Crystal & Space group & System & Theory & Surface energy per unit area [J/m2] \\
\hline
Na2ZnPtO4 & P2/c & (121) surface & r2SCAN & 1.08 \\